When Si3Ge (P-4m2) with C on 2.08% of the Si sites (7.5×10²⁰ cm⁻³) (ordered alloy, periodic array of neutral dopants, site beside 4 Si, at the undoped r2SCAN lattice, site symmetry -42m, no spin-orbit coupling) is calculated with r²SCAN (remark: not checked against measurements; another form is close in energy, and other methods may prefer it), the conduction-band velocity normalised to the undoped value, after correction for supercell folding, at the energy to which one electron per dopant would fill the band is 0.95, the unfolded conduction band (CB) weight at the Fermi level for an electron density equal to the dopant density is 92 %, the C character of the conduction band at the Fermi level corresponding to one electron per dopant is 1.7 % and the fraction of the conduction band on the replaced host atom prior to doping, at the filling level for one electron per dopant is 1.5 %.

When substitutionally doped 2H-MoS₂ (P63/mmc, Re on Mo, site fraction 12.5%, N_Re = 2.3×10²¹ cm⁻³) (neutral dopants periodically arranged in the layered bulk, cell fixed to the undoped r2SCAN+rVV10 one, spin-orbit interaction omitted) is calculated with HSE06 on r2SCAN+rVV10 geometries (remark: not checked against measurements), the doped-to-undoped band velocity ratio at the Fermi surface, corrected for supercell band folding is 1.09, the Fermi-surface spectral weight of the unfolded band is 83 %, the Re-derived fraction of the band at the Fermi level EF is 15 % and the site-projected band weight at the Fermi surface (replaced atom, before doping) is 8.9 %.

When Al-doped 4H-SiC (P6₃mc, 0.781% of Si sites substituted, 3.8×10²⁰ cm⁻³) (ordered array of neutral impurities on hexagonal (h) sites, 4 nearest-neighbor C, pure host's r2SCAN lattice, local symmetry 3m, spin-orbit coupling neglected) is calculated with LAK on r2SCAN geometries (remark: not checked against measurements; another form is close in energy, and other methods may prefer it; the mass is rough, as the band is strongly mixed), the doped-to-undoped band velocity ratio at the Fermi surface, corrected for supercell band folding is 0.95.

We ran LAK on r2SCAN geometries on heavily boron-doped germanium (Fd-3m, 3.12% of sites substituted, 1.4×10²¹ cm⁻³) (periodic neutral impurities, r2SCAN lattice of the undoped host, spin-orbit coupling neglected, conduction band minimum taken at the L point) (remark: not checked against measurements) and found that its doped-to-undoped band velocity ratio at the Fermi surface, corrected for supercell band folding is 0.98, its Fermi-surface spectral weight of the unfolded band is 98 %, its B-derived fraction of the band at the Fermi level EF is 2.3 % and its site-projected band weight at the Fermi surface (replaced atom, before doping) is 3.1 %.

We ran TASK on r2SCAN geometries on β-Ga2O3 (C2/m) with Sb on 8.33% of the Ga sites (3.2×10²¹ cm⁻³) (periodic array of neutral dopants, site beside 6 O, at the undoped r2SCAN lattice, site symmetry m, no spin-orbit coupling) (remark: not checked against measurements) and found that its conduction-band velocity normalised to the undoped value, after correction for supercell folding, at the energy to which one electron per dopant would fill the band is 0.82, its unfolded conduction band (CB) weight at the Fermi level for an electron density equal to the dopant density is 66 %, its Sb character of the conduction band at the Fermi level corresponding to one electron per dopant is 11 % and its fraction of the conduction band on the replaced host atom prior to doping, at the filling level for one electron per dopant is 4.1 %.

When substitutionally doped 2H-MoTe₂ (P63/mmc, P on Te, site fraction 6.25%, N_P = 1.6×10²¹ cm⁻³) (neutral dopants periodically arranged in the layered bulk, cell fixed to the undoped r2SCAN+rVV10 one, spin-orbit interaction omitted) is calculated with LAK on r2SCAN+rVV10 geometries (remark: not checked against measurements; its carriers are neither clearly free nor bound), the band velocity relative to the undoped band's (corrected for the array's band folding, valence band, at the level that one hole per dopant would reach) is 1.04, the Bloch character retained by the unfolded valence band at the energy to which one hole per dopant would empty it is 78 %, the share of the band on P (valence band, at the level that one hole per dopant would reach) is 2.5 % and the share of the band on the replaced atom before doping (valence band, at the level that one hole per dopant would reach) is 1.1 %.

We ran TASK on r2SCAN geometries on crystalline germanium (Fd-3m) with 6.8×10²⁰ cm⁻³ of lead impurities occupying 1.56% of the lattice sites (periodic neutral impurities, r2SCAN lattice of the undoped host, spin-orbit coupling neglected, conduction band minimum taken at the L point) (remark: not checked against measurements) and found that its conduction-band velocity normalised to the undoped value, after correction for supercell folding, at the energy to which one electron per dopant would fill the band is 1, its unfolded conduction band (CB) weight at the Fermi level for an electron density equal to the dopant density is 98 %, its Pb character of the conduction band at the Fermi level corresponding to one electron per dopant is 1.3 % and its fraction of the conduction band on the replaced host atom prior to doping, at the filling level for one electron per dopant is 1.6 %.

When SiGe (F-43m) with P on 1.56% of the Si sites (3.7×10²⁰ cm⁻³) (ordered alloy, periodic array of neutral dopants, at the undoped r2SCAN lattice, no spin-orbit coupling) is calculated with TASK on r2SCAN geometries (remark: not checked against measurements), the doped-to-undoped band velocity ratio at the Fermi surface, corrected for supercell band folding is 0.96, the Fermi-surface spectral weight of the unfolded band is 82 %, the P-derived fraction of the band at the Fermi level EF is 6.3 % and the site-projected band weight at the Fermi surface (replaced atom, before doping) is 0.7 %.

We ran TASK on r2SCAN geometries on β-Ga2O3 (C2/m) with Sn on 1.67% of the Ga sites (6.3×10²⁰ cm⁻³) (periodic array of neutral dopants, site beside 6 O, at the undoped r2SCAN lattice, site symmetry m, no spin-orbit coupling) (remark: not checked against measurements) and found that its doped-to-undoped band velocity ratio at the Fermi surface, corrected for supercell band folding is 0.99, its Fermi-surface spectral weight of the unfolded band is 95 %, its Sn-derived fraction of the band at the Fermi level EF is 4.3 % and its site-projected band weight at the Fermi surface (replaced atom, before doping) is 0.9 %.

When SnO2 (P42/mnm) with Ge on 4.17% of the Sn sites (1.1×10²¹ cm⁻³) (periodic array of neutral dopants, at the undoped r2SCAN lattice, no spin-orbit coupling) is calculated with LAK on r2SCAN geometries (remark: not checked against measurements), the conduction-band velocity normalised to the undoped value, after correction for supercell folding, at the energy to which one electron per dopant would fill the band is 1, the unfolded conduction band (CB) weight at the Fermi level for an electron density equal to the dopant density is 99 %, the Ge character of the conduction band at the Fermi level corresponding to one electron per dopant is 2.6 % and the fraction of the conduction band on the replaced host atom prior to doping, at the filling level for one electron per dopant is 2.3 %.

We ran TASK on r2SCAN geometries on GaAs (F-43m) with 6.25% of the Ga atoms replaced by Al (1.4×10²¹ cm⁻³) (neutral dopants in a periodic supercell, undoped r2SCAN lattice parameters, without SOC) (remark: not checked against measurements) and found that its conduction-band velocity normalised to the undoped value, after correction for supercell folding, at the energy to which one electron per dopant would fill the band is 0.99, its unfolded conduction band (CB) weight at the Fermi level for an electron density equal to the dopant density is 97 %, its Al character of the conduction band at the Fermi level corresponding to one electron per dopant is 1.5 % and its fraction of the conduction band on the replaced host atom prior to doping, at the filling level for one electron per dopant is 3.9 %.

When Mg-doped ZnO (P63mc, 1.39% of Zn sites substituted, 5.9×10²⁰ cm⁻³) (neutral dopants in a periodic supercell, undoped r2SCAN lattice parameters, without SOC) is calculated with TASK on r2SCAN geometries (remark: not checked against measurements), the conduction-band velocity normalised to the undoped value, after correction for supercell folding, at the energy to which one electron per dopant would fill the band is 1, the unfolded conduction band (CB) weight at the Fermi level for an electron density equal to the dopant density is 100 %, the Mg character of the conduction band at the Fermi level corresponding to one electron per dopant is 0.1 % and the fraction of the conduction band on the replaced host atom prior to doping, at the filling level for one electron per dopant is 0.7 %.

When SiGe (F-43m) at a substitutional Sn doping level of 3.7×10²⁰ cm⁻³ (Ge-site dopant fraction x = 1.56%) (periodically doped ordered alloy, neutral impurities, r2SCAN cell parameters from before doping, excluding SOC) is calculated with r²SCAN (remark: not checked against measurements), the conduction-band velocity normalised to the undoped value, after correction for supercell folding, at the energy to which one electron per dopant would fill the band is 1, the unfolded conduction band (CB) weight at the Fermi level for an electron density equal to the dopant density is 99 %, the Sn character of the conduction band at the Fermi level corresponding to one electron per dopant is 0.8 % and the fraction of the conduction band on the replaced host atom prior to doping, at the filling level for one electron per dopant is 0.8 %.

We ran TASK on r2SCAN geometries on SiGe (F-43m) at a substitutional Sn doping level of 2.2×10²⁰ cm⁻³ (Si-site dopant fraction x = 0.926%) (periodically doped ordered alloy, neutral impurities, r2SCAN cell parameters from before doping, excluding SOC) (remark: not checked against measurements) and found that its conduction-band velocity normalised to the undoped value, after correction for supercell folding, at the energy to which one electron per dopant would fill the band is 0.99, its unfolded conduction band (CB) weight at the Fermi level for an electron density equal to the dopant density is 99 %, its Sn character of the conduction band at the Fermi level corresponding to one electron per dopant is 0.4 % and its fraction of the conduction band on the replaced host atom prior to doping, at the filling level for one electron per dopant is 0.4 %.

When fluorine-doped SnO₂ (P42/mnm) with [F_O] = 8.6×10²⁰ cm⁻³ (1.56% of that sublattice) (neutral dopants in a periodic supercell, undoped r2SCAN lattice parameters, without SOC) is calculated with HSE06 on r2SCAN geometries (remark: not checked against measurements), the doped-to-undoped band velocity ratio at the Fermi surface, corrected for supercell band folding is 1.01, the Fermi-surface spectral weight of the unfolded band is 98 %, the F-derived fraction of the band at the Fermi level EF is 0.5 % and the site-projected band weight at the Fermi surface (replaced atom, before doping) is 0.7 %.

When β-phase Ga₂O₃ (C2/m) at a doping level of 1.6×10²¹ cm⁻³ (Nb substituting for 4.17% of the Ga atoms) (neutral impurity under periodic boundary conditions, site surrounded by 6 O, site-symmetry group m (Cs), cell held at the undoped r2SCAN lattice, without spin-orbit coupling) is calculated with HSE06 on r2SCAN geometries (remark: not checked against measurements; dopant states pin the Fermi level, so the carrier count is an estimate), the conduction-band velocity normalised to the undoped value, after correction for supercell folding, at the energy to which one electron per dopant would fill the band is 0.99, the unfolded conduction band (CB) weight at the Fermi level for an electron density equal to the dopant density is 96 %, the Nb character of the conduction band at the Fermi level corresponding to one electron per dopant is 0.5 % and the fraction of the conduction band on the replaced host atom prior to doping, at the filling level for one electron per dopant is 2.1 %.

We ran LAK on r2SCAN geometries on crystalline silicon (Fd-3m) with 7.7×10²⁰ cm⁻³ of lead impurities occupying 1.56% of the lattice sites (neutral dopants in a periodic supercell, undoped r2SCAN lattice parameters, without SOC) (remark: not checked against measurements) and found that its conduction-band velocity normalised to the undoped value, after correction for supercell folding, at the energy to which one electron per dopant would fill the band is 1, its unfolded conduction band (CB) weight at the Fermi level for an electron density equal to the dopant density is 93 %, its Pb character of the conduction band at the Fermi level corresponding to one electron per dopant is 2.7 % and its fraction of the conduction band on the replaced host atom prior to doping, at the filling level for one electron per dopant is 1.6 %.

When P-doped SnO₂ (P42/mnm, 4.17% of Sn sites substituted, 1.1×10²¹ cm⁻³) (neutral dopants in a periodic supercell, undoped r2SCAN lattice parameters, without SOC) is calculated with TASK on r2SCAN geometries (remark: not checked against measurements), the doped-to-undoped band velocity ratio at the Fermi surface, corrected for supercell band folding is 1.01, the Fermi-surface spectral weight of the unfolded band is 96 %, the P-derived fraction of the band at the Fermi level EF is 2.6 % and the site-projected band weight at the Fermi surface (replaced atom, before doping) is 2.3 %.

When crystalline germanium (Fd-3m) with 3.4×10²⁰ cm⁻³ of tin impurities occupying 0.781% of the lattice sites (periodic neutral impurities, r2SCAN lattice of the undoped host, spin-orbit coupling neglected, conduction band minimum taken at the L point) is calculated with HSE06 on r2SCAN geometries (remark: not checked against measurements), the conduction-band velocity normalised to the undoped value, after correction for supercell folding, at the energy to which one electron per dopant would fill the band is 1, the unfolded conduction band (CB) weight at the Fermi level for an electron density equal to the dopant density is 99 %, the Sn character of the conduction band at the Fermi level corresponding to one electron per dopant is 0.4 % and the fraction of the conduction band on the replaced host atom prior to doping, at the filling level for one electron per dopant is 0.8 %.

We ran LAK on r2SCAN geometries on β-Ga2O3 (C2/m) with Br on 2.78% of the O sites (1.6×10²¹ cm⁻³) (periodic array of neutral dopants, site beside 3 Ga (1 of them tetrahedral), at the undoped r2SCAN lattice, no spin-orbit coupling) (remark: not checked against measurements; forms that distort the whole host were lower) and found that its doped-to-undoped band velocity ratio at the Fermi surface, corrected for supercell band folding is 0.99, its Fermi-surface spectral weight of the unfolded band is 92 %, its Br-derived fraction of the band at the Fermi level EF is 1.4 % and its site-projected band weight at the Fermi surface (replaced atom, before doping) is 1.4 %.

We ran r²SCAN on B-substituted InGaZnO₄ (R3m, 25% of the In sublattice, 3.1×10²¹ cm⁻³) (crystal with separate Ga and Zn layers, neutral dopants in a periodic supercell, undoped r2SCAN lattice parameters, Cs site symmetry, without SOC) (remark: not checked against measurements; the host is distorted throughout the cell) and found that its conduction-band velocity normalised to the undoped value, after correction for supercell folding, at the energy to which one electron per dopant would fill the band is 0.93, its unfolded conduction band (CB) weight at the Fermi level for an electron density equal to the dopant density is 77 %, its B character of the conduction band at the Fermi level corresponding to one electron per dopant is 0.8 % and its fraction of the conduction band on the replaced host atom prior to doping, at the filling level for one electron per dopant is 6.0 %.

We ran TASK on r2SCAN geometries on In-doped 4H-SiC (P6₃mc, 1.3×10²¹ cm⁻³, 2.78% of C sites substituted) (ordered array of neutral impurities on hexagonal (h) sites, 4 nearest-neighbor Si, pure host's r2SCAN lattice, local symmetry 3m, spin-orbit coupling neglected) (remark: not checked against measurements; another form is close in energy, and other methods may prefer it) and found that its band velocity relative to the undoped band's (corrected for the array's band folding, valence band, at the level that one hole per dopant would reach) is 0.91, its Bloch character retained by the unfolded valence band at the energy to which one hole per dopant would empty it is 76 %, its share of the band on In (valence band, at the level that one hole per dopant would reach) is 0.4 % and its share of the band on the replaced atom before doping (valence band, at the level that one hole per dopant would reach) is 2.1 %.

We ran TASK on r2SCAN geometries on Ge-substituted InGaZnO₄ (R3m, 25% of the In sublattice, 3.1×10²¹ cm⁻³) (Ga and Zn on separate crystal planes, periodically arranged neutral dopants, cell fixed to the undoped r2SCAN one, spin-orbit interaction omitted) (remark: not checked against measurements) and found that its doped-to-undoped band velocity ratio at the Fermi surface, corrected for supercell band folding is 0.99, its Fermi-surface spectral weight of the unfolded band is 88 %, its Ge-derived fraction of the band at the Fermi level EF is 9.8 % and its site-projected band weight at the Fermi surface (replaced atom, before doping) is 5.8 %.

When heavily germanium-doped silicon (Fd-3m, 3.12% of sites substituted, 1.5×10²¹ cm⁻³) (neutral dopants in a periodic supercell, undoped r2SCAN lattice parameters, without SOC) is calculated with r²SCAN (remark: not checked against measurements), the conduction-band velocity normalised to the undoped value, after correction for supercell folding, at the energy to which one electron per dopant would fill the band is 1, the unfolded conduction band (CB) weight at the Fermi level for an electron density equal to the dopant density is 99 %, the Ge character of the conduction band at the Fermi level corresponding to one electron per dopant is 3.8 % and the fraction of the conduction band on the replaced host atom prior to doping, at the filling level for one electron per dopant is 3.1 %.

We ran TASK on r2SCAN geometries on SiGe (F-43m) at a substitutional B doping level of 7.3×10²⁰ cm⁻³ (Ge-site dopant fraction x = 3.12%) (periodically doped ordered alloy, neutral impurities, r2SCAN cell parameters from before doping, excluding SOC) (remark: not checked against measurements) and found that its doped-to-undoped band velocity ratio at the Fermi surface, corrected for supercell band folding is 0.99, its Fermi-surface spectral weight of the unfolded band is 98 %, its B-derived fraction of the band at the Fermi level EF is 1.5 % and its site-projected band weight at the Fermi surface (replaced atom, before doping) is 1.9 %.

We ran TASK on r2SCAN geometries on aluminum-doped β-Ga₂O₃ (C2/m) at a doping level of 9.5×10²⁰ cm⁻³ (2.5% of the gallium sites) (neutral impurity under periodic boundary conditions, site surrounded by 6 O, site-symmetry group m (Cs), cell held at the undoped r2SCAN lattice, without spin-orbit coupling) (remark: not checked against measurements; another form is close in energy, and other methods may prefer it) and found that its conduction-band velocity normalised to the undoped value, after correction for supercell folding, at the energy to which one electron per dopant would fill the band is 0.99, its unfolded conduction band (CB) weight at the Fermi level for an electron density equal to the dopant density is 99 %, its Al character of the conduction band at the Fermi level corresponding to one electron per dopant is 0.3 % and its fraction of the conduction band on the replaced host atom prior to doping, at the filling level for one electron per dopant is 1.3 %.

We ran r²SCAN on Ge-doped GaN (P63mc, 1.39% of N sites substituted, 6.1×10²⁰ cm⁻³) (neutral dopants in a periodic supercell, undoped r2SCAN lattice parameters, without SOC) (remark: not checked against measurements) and found that its band velocity relative to the undoped band's (corrected for the array's band folding, valence band, at the level that one hole per dopant would reach) is 0.97, its Bloch character retained by the unfolded valence band at the energy to which one hole per dopant would empty it is 68 %, its share of the band on Ge (valence band, at the level that one hole per dopant would reach) is 0.2 % and its share of the band on the replaced atom before doping (valence band, at the level that one hole per dopant would reach) is 1.1 %.

We ran TASK on r2SCAN geometries on Se-doped SnO₂ (P42/mnm, 2.08% of O sites substituted, 1.1×10²¹ cm⁻³) (periodic array of neutral dopants, at the undoped r2SCAN lattice, site symmetry m, no spin-orbit coupling) (remark: not checked against measurements; another form is close in energy, and other methods may prefer it) and found that its conduction-band velocity normalised to the undoped value, after correction for supercell folding, at the energy to which one electron per dopant would fill the band is 1, its unfolded conduction band (CB) weight at the Fermi level for an electron density equal to the dopant density is 95 %, its Se character of the conduction band at the Fermi level corresponding to one electron per dopant is 2.0 % and its fraction of the conduction band on the replaced host atom prior to doping, at the filling level for one electron per dopant is 0.9 %.

When crystalline germanium (Fd-3m) with 3.4×10²⁰ cm⁻³ of indium impurities occupying 0.781% of the lattice sites (periodic neutral impurities, r2SCAN lattice of the undoped host, spin-orbit coupling neglected, conduction band minimum taken at the L point) is calculated with TASK on r2SCAN geometries (remark: not checked against measurements), the doped-to-undoped band velocity ratio at the Fermi surface, corrected for supercell band folding is 0.97, the Fermi-surface spectral weight of the unfolded band is 90 %, the In-derived fraction of the band at the Fermi level EF is 3.1 % and the site-projected band weight at the Fermi surface (replaced atom, before doping) is 0.8 %.

When 2H-MoS₂ (P63/mmc) substitutionally doped with arsenic to 7.7×10²⁰ cm⁻³ (2.08% of the sulfur sites) (neutral dopants periodically arranged in the layered bulk, cell fixed to the undoped r2SCAN+rVV10 one, spin-orbit interaction omitted) is calculated with HSE06 on r2SCAN+rVV10 geometries (remark: not checked against measurements), the doped-to-undoped band velocity ratio at the Fermi surface, corrected for supercell band folding is 1, the Fermi-surface spectral weight of the unfolded band is 89 %, the As-derived fraction of the band at the Fermi level EF is 3.9 % and the site-projected band weight at the Fermi surface (replaced atom, before doping) is 0.7 %.

We ran TASK on r2SCAN+rVV10 geometries on 2H-MoSe₂ (P63/mmc) substitutionally doped with rhenium to 5.0×10²⁰ cm⁻³ (3.12% of the molybdenum sites) (neutral dopants periodically arranged in the layered bulk, cell fixed to the undoped r2SCAN+rVV10 one, spin-orbit interaction omitted) (remark: not checked against measurements; its carriers are neither clearly free nor bound) and found that its conduction-band velocity normalised to the undoped value, after correction for supercell folding, at the energy to which one electron per dopant would fill the band is 0.98, its unfolded conduction band (CB) weight at the Fermi level for an electron density equal to the dopant density is 73 %, its Re character of the conduction band at the Fermi level corresponding to one electron per dopant is 10 % and its fraction of the conduction band on the replaced host atom prior to doping, at the filling level for one electron per dopant is 2.4 %.

We ran TASK on r2SCAN geometries on 3C-SiC (F-43m) with Sb on 3.7% of the Si sites (1.8×10²¹ cm⁻³) (periodic array of neutral dopants, at the undoped r2SCAN lattice, no spin-orbit coupling) (remark: not checked against measurements) and found that its doped-to-undoped band velocity ratio at the Fermi surface, corrected for supercell band folding is 1, its Fermi-surface spectral weight of the unfolded band is 99 %, its Sb-derived fraction of the band at the Fermi level EF is 9.1 % and its site-projected band weight at the Fermi surface (replaced atom, before doping) is 2.6 %.